Within r2SCAN, Cu3PSe4 (Pmn21) (at 300 K) is found to have a frequency at 50% cumulative lattice thermal conductivity of 30 cm⁻¹ and a frequency at 90% cumulative lattice thermal conductivity of 63 cm⁻¹.
Na2Dy2B2TeO10 (P21/c) (at 600 K) was studied in r2SCAN, where its frequency at 50% cumulative lattice thermal conductivity equals 55 cm⁻¹ and its frequency at 90% cumulative lattice thermal conductivity equals 316 cm⁻¹.